First-principles data

Tl$_2$GeI$_4$ (Pbca, no. 61) by r2SCAN+rVV10 -> theoretical band gap 1.5 eV
Na$_3$LuF$_6$ (P2$_1$/m, no. 11) by r2SCAN, of the electrons alone, at long wavelengths -> real part of the refractive index 1.430, optical birefringence 0.020
double perovskite Ba$_2$MgTeO$_6$ by r²SCAN -> theoretical band gap 2.9 eV
BaAuGe3 (I4mm) by r²SCAN -> volume 23 Å3/atom
K$_4$P$_3$H$_7$ (R3, no. 146) by r2SCAN, of the electrons alone, at long wavelengths -> real part of the refractive index 1.696, optical birefringence 0.075
ReIr$_3$B$_2$ (I4/mmm, no. 139) by r²SCAN -> net magnetization 0.0 Bohr magnetons per atom
CuPSe$_3$ (P-31m, no. 162) by r²SCAN (remark: the magnetic order is undecided) -> net magnetization 0.0 Bohr magnetons per atom
TaO$_2$(ClO$_2$) (P2$_1$, no. 4) by PBE -> formation energy -1.5 eV per atom
Li$_8$Tc (R-3, no. 148), spin-restricted by r²SCAN -> volumetric mass density 1.67 g/cc, cohesive energy E$_c$ 1.79 eV per atom, density of states at the Fermi energy 0.464 per eV per atom
SnSiO4 (Cmmm) by HSE06 -> theoretical minimum direct band gap 4.26 eV, volumetric mass density 5.96 g/cc, energy relative to competing phases 231 meV atom⁻¹
Lu$_3$InO$_6$ (R-3, no. 148) by r²SCAN -> formation energy -3.3 eV per atom
RhTe$_3$ (C2/m, no. 12) by r2SCAN+D4 -> net magnetization 0.0 Bohr magnetons per atom
BaSrTiO$_4$ (I4mm, no. 107) by HSE06 -> theoretical band gap 3.5 eV
MgGaGeN3 (Cc) by HSE06 -> theoretical band gap 3.8 eV
MgSc2Te4 (Fd-3m) by r2SCAN+rVV10 -> net magnetization 0.0 Bohr magnetons per atom
YRh$_2$Si (R-3m, no. 166) by r2SCAN+rVV10 -> maximum plasma frequency 5.31 eV, plasma frequency anisotropy ω$_p$,max/ω$_p$,mid 2.1
Bi$_2$GeTeSe$_3$ (R3m, no. 160) by HSE06 -> theoretical minimum direct band gap 0.72 eV
TiVH$_3$ (P4/nmm, no. 129) by r²SCAN -> volumetric mass density 4.59 g/cc, energy relative to competing phases 14 meV atom⁻¹, cohesive energy E$_c$ 3.68 eV per atom, density of states at the Fermi energy 0.28 per eV per atom
ZrGeTe$_3$Se (Pnma, no. 62) by r2SCAN+rVV10 -> volume 30 Å3/atom
cesium tin iodide (Pmmm, no. 47) by r²SCAN -> volumetric mass density 4.46 g/cc, energy relative to competing phases 57 meV atom⁻¹, cohesive energy E$_c$ 2.55 eV per atom
Ti$_2$ReGe$_2$ (P4/mbm, no. 127), element: Ge by a learned potential, harmonic, on a structure that the potential relaxed and DFT didn't -> wavenumber of the lowest-lying q = 0 optical phonon computed with an ML potential (negative for an unstable mode) 78 1/cm, highest zone-centre mode wavenumber from an ML force field neglecting LO/TO splitting 341 1/cm, MLIP-predicted frequency of the softest cell-doubling mode (negative for an unstable mode) -65 1/cm, frequency of the most unstable phonon mode with a machine-learned interatomic potential (negative, or 0 if all modes are stable) -65 1/cm, highest phonon frequency from a machine-learned interatomic potential 357 1/cm
Sr2ScTaO6 (P21/c) by r²SCAN -> net magnetization 0.0 Bohr magnetons per atom
BaSnCl4 (Amm2) by HSE06 -> theoretical band gap 4.0 eV
CaYIr$_4$ (F-43m, no. 216) by r²SCAN -> lowest optical phonon frequency ω$_{opt}$(Γ) 68 1/cm, highest zone-centre vibrational wavenumber excluding the longitudinal-optical (LO) shift 227 1/cm
LuAg$_2$ScO$_4$ (P2/m, no. 10) by DD-r2SCANH with spin-orbit coupling -> theoretical band gap 4.0 eV
Li$_2$TlO(OH) (Amm2, no. 38) by r²SCAN -> DOS effective mass of electrons m$_{de}$ 0.96 m_0, lightest principal electron mass 0.22 m_0, heaviest principal electron mass 3.23 m_0, splitting between the lowest and next conduction bands at the conduction band minimum 4.46 eV, m*$_{DOS}$,h 2.04 m_0, m$_h$* along the lightest direction 0.47 m_0
ordered Sr$_{0.5}$Ca$_{0.5}$Hg$_3$ (P-6m2, no. 187) by r²SCAN -> net magnetization 0.0 Bohr magnetons per atom
NaPd (P-6m2, no. 187) by phonons alone in PBEsol, at 300 K -> electron mean free path λ (300 K) 38.0 nm
HgSn$_4$Se$_4$ (I-42m, no. 121) by PBE -> formation energy -0.4 eV per atom
Ni$_2$TaTe$_3$ (P2$_1$/m, no. 11) by r2SCAN+rVV10 -> net magnetization 0.0 Bohr magnetons per atom
Ca$_3$La(BO$_3$)$_3$ (Ama2, no. 40) by r²SCAN -> volume 13 Å3/atom
Sr$_3$GaN$_3$ (P6$_3$/m, no. 176) by r2SCAN+rVV10 -> m$_h$* along the heaviest direction 11.75 m_0, vertical energy spacing from the valence band edge to the next band below 0.11 eV, minimum energy separation to the next conduction band for states near the CBM 1.34 eV, smallest energy separation to the next band among states near the valence band maximum 0.00 eV, limited DOS effective mass of electrons 0.25 m_0